{"formula": "monoclinic Mg6SSe2Te3", "sg": "Pm", "xc": "PBE0", "theoretical band gap [eV]": 3.5}
{"formula": "ZnSiN2", "sg": "I-42d", "xc": "MVS", "theoretical band gap [eV]": 3.9}
{"formula": "1T-VSe2", "case": "ε = +2% along [0001], all other strain components zero", "xc": "r2SCAN+rVV10", "theoretical band gap [eV]": 0.0}
{"formula": "PtAu5", "sg": "C2/m", "xc": "BEEF-vdW", "theoretical band gap [eV]": 0.0}
{"formula": "R-Nb2O5", "case": "+2% [010] uniaxial strain", "xc": "GW (G0W0@r2SCAN)", "theoretical band gap [eV]": 3.7, "experiment": "unstrained Nb2O5 (phase not stated): band gap = 3.4 eV (approximate)"}
{"formula": "tetragonal Mo5Ge2Si3", "sg": "P4/mmm", "xc": "HSE12s", "theoretical band gap [eV]": 0.0}
{"formula": "cubic CaNaP", "sg": "F-43m", "xc": "HSE06 hybrid DFT", "theoretical band gap [eV]": 2.6}
{"formula": "monoclinic Sc4PTe4", "sg": "C2/m", "xc": "DFT-LDA", "theoretical band gap [eV]": 0.0}
{"formula": "tetragonal Ca4AsSeSCl", "sg": "I-4m2", "case": "-1% [100] uniaxial strain", "xc": "HSE06 hybrid DFT", "theoretical band gap [eV]": 2.2}
{"formula": "monoclinic Ti3Ta5C4", "sg": "Cm", "xc": "r2SCAN+SOC", "theoretical band gap [eV]": 0.0}
{"formula": "triclinic SnGe2S5Te", "sg": "P1", "xc": "optB86b-vdW", "theoretical band gap [eV]": 0.3}
{"formula": "Mg4NiRh", "sg": "Cmmm", "case": "-3% biaxial strain in the (010) plane", "xc": "HSE06 hybrid DFT", "theoretical band gap [eV]": 0.0}
{"formula": "tetragonal Al2InP3", "sg": "I-4m2", "xc": "DFT-LDA", "theoretical band gap [eV]": 1.4}
{"formula": "YScInAl", "sg": "P4mm", "xc": "HSE06 hybrid DFT", "theoretical band gap [eV]": 0.0}
{"formula": "orthorhombic Sc2RbCl7", "sg": "Cmmm", "case": "(001)-plane biaxial strain: -1.5%", "xc": "DD-PBE0", "theoretical band gap [eV]": 5.0}
{"formula": "tetragonal CuRu2Ta", "sg": "I-4m2", "case": "with the lattice vectors of TaRu2Pt", "xc": "r2SCAN meta-GGA", "theoretical band gap [eV]": 0.0}
{"formula": "rhombohedral Cu2MgSr", "sg": "R3m", "case": "with the lattice vectors of SrMgZn2", "xc": "HSE06 hybrid DFT", "theoretical band gap [eV]": 0.0}
{"formula": "AgAl4", "sg": "R-3m", "case": "on the lattice of CoAl4", "xc": "HSE06 hybrid DFT", "theoretical band gap [eV]": 0.0}
{"formula": "triclinic Cr3VSe3S3", "sg": "P1", "xc": "GAM", "remark": "not the ground state", "theoretical band gap [eV]": 0.0}
{"formula": "orthorhombic Pt2Mn", "sg": "Immm", "case": "with the lattice vectors of VPt2", "xc": "HSE06 hybrid DFT", "theoretical band gap [eV]": 0.0}
{"formula": "trigonal Pd3Mg2Sb", "sg": "P-3m1", "case": "ε_biax = +2.4% in the (0001) plane, all other strains zero", "xc": "HSE06 hybrid DFT", "theoretical band gap [eV]": 0.0}
{"formula": "NbS2F2", "sg": "P-1", "xc": "DFT-LDA", "theoretical band gap [eV]": 1.5}
{"formula": "InGa5As3Sb3", "sg": "P3m1", "case": "+0.8% biaxial strain in the (0001) plane", "xc": "DFT-LDA", "theoretical band gap [eV]": 0.0}
{"formula": "K2HfF4BrCl", "sg": "Cm", "xc": "HSE06 hybrid DFT", "theoretical band gap [eV]": 6.7}
{"formula": "tetragonal CrCs2F5", "sg": "P4/mmm", "xc": "r2SCAN meta-GGA", "theoretical band gap [eV]": 2.7}
{"formula": "tetragonal Zn2AuTi3", "sg": "P4mm", "xc": "HSE06 hybrid DFT", "theoretical band gap [eV]": 0.0}
{"formula": "monoclinic AgAu4Hf", "sg": "C2/m", "xc": "optB88-vdW", "theoretical band gap [eV]": 0.0}
{"formula": "TaNb3Mo4", "sg": "Pmmm", "xc": "HISS", "theoretical band gap [eV]": 0.0}
{"formula": "orthorhombic CuK2Cl", "sg": "Cmcm", "xc": "r2SCAN meta-GGA", "theoretical band gap [eV]": 0.0}
{"formula": "Ta3TiC2", "sg": "P-3m1", "xc": "PBEsol+DMFT", "theoretical band gap [eV]": 0.0}
{"formula": "cubic GaPdHfLi", "sg": "F-43m", "xc": "r2SCAN0", "theoretical band gap [eV]": 1.9}
{"formula": "trigonal Pt2TiS3Se3", "sg": "P3m1", "xc": "PBEsol+DMFT", "theoretical band gap [eV]": 0.3}